Formula	System	Method	Remark	Result
a 6-atom Co cluster on bare MgO(100)	lowest form found, unreacted with the surface	rev-vdW-DF2	the same calculation in r2SCAN+rVV10 missed its lab check	island binding energy per atom with respect to well-separated adatoms (> 0 if bound) 1.87 eV; reaction energy for cluster(N) → cluster(N−1) + isolated adatom, all adsorbed 3.06 eV; formation energy per metal atom (reference: bulk metal) 1.98 eV; per-atom atomization energy of the supported cluster, to free atoms and the bare surface 3.19 eV; ΔE of fission into supported clusters of size 4 and 2 3.07 eV; ΔE of fission into supported clusters of size 3 and 3 3.26 eV
Cu6/MoS₂ monolayer, freestanding, with 1 in 16 top S atoms vacant	lowest-energy geometry found, no chemical reaction with the support	r2SCAN+rVV10	this method missed its lab check; each separated part has a vacancy of its own	island binding energy per atom with respect to well-separated adatoms (> 0 if bound) -0.28 eV; reaction energy for cluster(N) → cluster(N−1) + isolated adatom, all adsorbed -0.06 eV; ΔE of fission into supported clusters of size 4 and 2 -0.13 eV; ΔE of fission into supported clusters of size 3 and 3 0.03 eV
a 5-atom Al cluster on TiN(111), with a full layer of NH in the places of the next N	lowest form found, unreacted with the surface	RPBE	the same calculation in r2SCAN+rVV10 missed its lab check; an idealized termination	island binding energy per atom with respect to well-separated adatoms (> 0 if bound) -0.14 eV; reaction energy for cluster(N) → cluster(N−1) + isolated adatom, all adsorbed -0.27 eV; formation energy per metal atom (reference: bulk metal) 0.47 eV; per-atom atomization energy of the supported cluster, to free atoms and the bare surface 2.69 eV; ΔE of fission into supported clusters of size 3 and 2 0.12 eV
tungsten cluster (3 atoms) on SiO₂ (α-cristobalite, (101) surface, 4.9 Si-CH₃ per nm²)	lowest-energy geometry found, no chemical reaction with the support	rev-vdW-DF2	the same calculation in r2SCAN+rVV10 missed its lab check; rests on an intact structure that is metastable against reacting with the surface	island binding energy per atom with respect to well-separated adatoms (> 0 if bound) 3.56 eV; reaction energy for cluster(N) → cluster(N−1) + isolated adatom, all adsorbed 5.45 eV; formation energy per metal atom (reference: bulk metal) 4.88 eV; per-atom atomization energy of the supported cluster, to free atoms and the bare surface 3.86 eV
Ti_3 cluster on the bare (0001) surface of θ-TaN with Ta as the outermost layer	lowest-energy geometry found, no chemical reaction with the support	r2SCAN+rVV10	this method missed its lab check; the program warned about an electronic state; the slab's magnetism may be an artefact	island binding energy per atom with respect to well-separated adatoms (> 0 if bound) -0.09 eV; reaction energy for cluster(N) → cluster(N−1) + isolated adatom, all adsorbed 0.28 eV; formation energy per metal atom (reference: bulk metal) -0.27 eV; per-atom atomization energy of the supported cluster, to free atoms and the bare surface 5.14 eV
W_6 supported on non-terminated Si(100) with a p(2×2) buckled-dimer structure	lowest-energy geometry found, no chemical reaction with the support	r2SCAN+rVV10	this method missed its lab check; may include a change of the surface itself; an atom lies within the surface; rests on an intact structure that is metastable against reacting with the surface	island binding energy per atom with respect to well-separated adatoms (> 0 if bound) 0.90 eV
supported Mn_2 cluster on bare m-HfO₂(1̄11)	lowest-energy geometry found, no chemical reaction with the support	HSE06+D3(BJ)//r2SCAN+rVV10	the same calculation in r2SCAN+rVV10 missed its lab check; rests on an intact structure that is metastable against reacting with the surface	island binding energy per atom with respect to well-separated adatoms (> 0 if bound) 0.16 eV; reaction energy for cluster(N) → cluster(N−1) + isolated adatom, all adsorbed 0.32 eV
a 6-atom Sn cluster on Ru(0001), with a quarter layer of O in hcp hollows (2×2)	lowest form found, unreacted with the surface	r2SCAN+rVV10	this method missed its lab check; a larger cell may hold a lower, longer shape; the slab's magnetism may be an artefact	island binding energy per atom with respect to well-separated adatoms (> 0 if bound) 0.00 eV; reaction energy for cluster(N) → cluster(N−1) + isolated adatom, all adsorbed -0.20 eV; per-atom atomization energy of the supported cluster, to free atoms and the bare surface 4.26 eV; ΔE of fission into supported clusters of size 4 and 2 0.14 eV; ΔE of fission into supported clusters of size 3 and 3 -0.63 eV
a 6-atom Co cluster on Ti(0001)	lowest form found, unreacted with the surface	GGA-PBEsol	the same calculation in r2SCAN+rVV10 missed its lab check; includes a change of the slab's own moment; a larger cell may hold a lower, longer shape; the program warned about an electronic state; the slab's magnetism may be an artefact; its magnetic state differs between methods	island binding energy per atom with respect to well-separated adatoms (> 0 if bound) 0.07 eV; reaction energy for cluster(N) → cluster(N−1) + isolated adatom, all adsorbed 0.11 eV
rhenium cluster (n = 3) on a bare alpha-phase Al₂O₃(0001) substrate	lowest-energy geometry found, no chemical reaction with the support	GGA-PBEsol	the same calculation in r2SCAN+rVV10 missed its lab check	island binding energy per atom with respect to well-separated adatoms (> 0 if bound) 3.32 eV; reaction energy for cluster(N) → cluster(N−1) + isolated adatom, all adsorbed 4.53 eV; formation energy per metal atom (reference: bulk metal) 3.98 eV; per-atom atomization energy of the supported cluster, to free atoms and the bare surface 4.81 eV
a 2-atom W cluster on Ag(111)	lowest form found, unreacted with the surface	r2SCAN+rVV10	this method missed its lab check	island binding energy per atom with respect to well-separated adatoms (> 0 if bound) 1.58 eV; reaction energy for cluster(N) → cluster(N−1) + isolated adatom, all adsorbed 3.16 eV; formation energy per metal atom (reference: bulk metal) 4.42 eV; per-atom atomization energy of the supported cluster, to free atoms and the bare surface 3.93 eV